## tetragonal NbVMo2 (space group P4/mmm, no. 123)
DFT (r2SCAN) results
resistivity times mean free path, ρλ (in the basal plane): 6.468 10⁻¹⁶ Ω m²
resistivity times mean free path, ρλ (along c): 6.261 10⁻¹⁶ Ω m²